Task: estimate the HSE06 result for Pb_Ga in beta-gallium(III) oxide (4i Wyckoff site, 6 O neighbours, mean distance 2.00 Å) (remark: a further charge may be stable; this method missed its lab check).
Answer: most positive stable charge state 1 e and lowest thermodynamically stable charge state -1 e

Q: What does LAK on r2SCAN geometries give for a Ga atom (bonded to 4 O; 3.36 Å from the defect) at an O vacancy holding one H (charge +1; as H on metal; the missing O was bonded to 1 Ga and 3 Zn; nearest metals Zn at 1.7 Å, Zn at 1.8 Å, Zn at 2.6 Å, Ga at 3.2 Å and Ga at 3.2 Å) in amorphous gallium-zinc oxide (1:1 Ga:Zn) (remark: such values missed their lab check; a learned potential made the glass; includes a lasting rearrangement of the glass; the sign means little, as η is near 1)?
A: The C_Q(⁷¹Ga) is -27.5 MHz.

Task: estimate the PBE0-D3(BJ)//ωB97X-D3(BJ) result for the gas-phase dissociation SiMe2(OH) → SiMe(OH) + CH3 (remark: not checked against measurements).
Answer: bond strength (BDE, 0 K) 2.36 eV

Q: What does PBEsol give for B2 GaIr (r2SCAN-optimized geometry)?
A: The average carrier speed at the Fermi level is 8.79 ×10⁵ m/s.